First-principles data

## amorphous form of In2O3, O atom (bonded to 4 In; 3.80 Å from the defect) (the lower in coupling of 2 such) at interstitial H (charge -1; as a hydroxyl; nearest metals In at 2.9 Å, In at 2.9 Å, In at 2.9 Å, In at 3.0 Å and In at 3.0 Å)
HSE06 on r²SCAN geometries results
remark: such values missed their lab check; a learned potential made the glass; it may ionize in a larger cell; metals trap two of the electrons, and in HSE06 such forms are almost never as stable as charge +1; includes a lasting rearrangement of the glass
quadrupole coupling C_Q of ¹⁷O: -2.35 MHz

## Ar + Ni system (two neutral atoms in free space), classical trajectories on the repulsive branch of the lowest potential curve found, at the stated c.m. energy
scalar-relativistic CCSD(T) results
remark: not checked against measurements; less sure, as one determinant describes the pair poorly
momentum-transfer cross section (at 100 eV): 3.01 Å²
momentum-transfer cross section (at 300 eV): 1.80 Å²
momentum-transfer cross section (at 1000 eV): 0.970 Å²
momentum-transfer cross section (at 3000 eV): 0.465 Å²